LDA gives the (001) surface of scandium aluminum nitride (Sc₂AlN₃) [Cmcm] (6.5-Å-thick slab) an IP of 3.9 eV.

LDA gives the (110) surface of rubidium bromide (RbBr) [Pm-3m] (5.6-Å-thick slab) an IP of 5.5 eV.

r2SCAN predicts that the (010) surface of Sr3P4 [Fdd2] (4.3 Å film) has an IP of 3.3 eV.

HSEsol gives a (010)-oriented Sc₂GeHfO₇ surface [Cm] (8.8-Å-thick slab) an IP of 7.9 eV.

HSE03 gives a (010)-oriented SnGe₂Te₃ surface [Cm] (6.4-Å-thick slab) an IP of 4.8 eV.

Experiment gives CaF2 (Fm-3m) an ionisation energy of 11.96 eV (printed as work function, Fermi energy plus half the gap). HSE06 predicts that a (111)-oriented cubic CaF₂ surface (15.7-Å-thick slab) has an IP of 9.7 eV.

LDA predicts that a sheet of alpha-MgCl₂ [R-3m] (1-layer-thick film) has an IP of 8.4 eV.

PBE predicts that a (010)-oriented GaAl₃PAs₃ surface [Cm] (8.0-Å-thick slab) has an IP of 5.4 eV.

vdW-DF-cx gives a sheet of 2H-WTe₂ [P6₃/mmc] (1-layer-thick film) an IP of 4.8 eV.

PBE predicts that the (10-10) surface of Mg2SnZn3S3Se3 [P31m] (18.1 Å film) has an IP of 4.8 eV.

PBEsol predicts that a (001)-oriented HAlO₂ surface [Pa-3] (7.1-Å-thick slab) has an IP of 6.9 eV.

HSE06@PBE gives a (010)-oriented Be₃ZnSTeSe₂ surface [Cm] (7.6-Å-thick slab) an IP of 6.6 eV.

rev-vdW-DF2 gives a sheet of tungsten molybdenum telluride (WMoTe₄) [C2/m] (1-layer-thick film) an IP of 5.0 eV.

PBEsol gives the (100) surface of In3As2Sb [I-4m2] (8.9 Å film) an IP of 4.7 eV.

optB88-vdW predicts that a sheet of WMoS₂Se₂ [Cm] (2-layer) (remark: doubtful) has an IP of 5.4 eV.

PBE0@PBE predicts that a (100)-oriented Ga₃As₂P surface [I-4m2] (6.0-Å-thick slab) has an IP of 5.9 eV.

SCAN gives a (100)-oriented ZrSiSe surface [P4/nmm] (7.2-Å-thick slab) an IP of 4.9 eV.

r2SCAN predicts that the (010) surface of iron nickel boride (FeNiB₂) [P2₁/m] (7.5-Å-thick slab) (remark: doubtful) has an IP of 5.3 eV.

LDA gives a (11-20)-oriented CsICl₂ surface [R-3m] (9.0-Å-thick slab) an IP of 5.8 eV.

HSEsol predicts that the (11-20) surface of mercury zinc telluride (HgZnTe₂) [R3m] (4.4-Å-thick slab) has an IP of 5.7 eV.

PBEsol predicts that the (010) surface of PbSnS2 [Amm2] (8.2 Å film) has an IP of 5.2 eV.

WC gives the (010) surface of indium gallium aluminum phosphide (InGaAlP₃) [Cm] (7.9-Å-thick slab) an IP of 5.4 eV.

HSE06 gives a (100)-oriented Sn₂SSe surface [Pmn2₁] (6.2-Å-thick slab) an IP of 5.4 eV.

PBEsol predicts that a (010)-oriented Mg₃Se₂S surface [Cmc2₁] (10.8-Å-thick slab) has an IP of 6.3 eV.

PBEsol predicts that a (110)-oriented Rb₂ClI surface [P4/mmm] (11.7-Å-thick slab) has an IP of 5.2 eV.

In experiments on SiO2 (amorphous), the ionisation energy is 9.4 eV. PBE predicts that the (0001) surface of α-quartz SiO2 [P3221] (9.2 Å film) has an IP of 8.4 eV.

PBE+D3 predicts that a sheet of Sb₄SSe₂Te₃ [Cm] (2-layer) (remark: doubtful) has an IP of 4.8 eV.

PBEsol gives a (11-20)-oriented GaAl₄P₃As₂ surface [R3m] (3.9-Å-thick slab) an IP of 5.8 eV.

HSE06 gives a (11-20)-oriented Al₂PAs surface [R3m] (9.9-Å-thick slab) an IP of 6.0 eV.

PBE gives the (11-20) surface of Mg2CdZnO4 [P3m1] (6.7 Å film) an IP of 5.8 eV.

In the lab, AlN (P63mc) shows an ionisation energy of 9.5 eV (air-exposed epitaxial film, unchanged after sputter and anneal, synchrotron ARUPS). BLYP gives the (110) surface of AlN [Fm-3m] (21.5 Å film) an IP of 4.3 eV.

HSE06 predicts that a (010)-oriented SnGeSi₄ surface [Imm2] (H-capped slab of thickness 6.1 Å) has an IP of 5.0 eV.